Simulation summary

[PBEsol on r2SCAN+rVV10 geometries] vacuum-separated HfO2 (100) slab containing 6 cation planes and constructed from the non-centrosymmetric orthorhombic structure (space group Pca2_1), polar axis c, 1×2 cell, bare, doped with 1 Ce for Hf per 51 Å² cell, dopants in the second cation layer (remark: not checked against measurements): solution energy per Ce, taking up fluorite CeO2 and giving off monoclinic HfO2 = 0.519 eV per Ce, E_vac offset change vs. undoped film (dopant-side face − far face) = -0.10 eV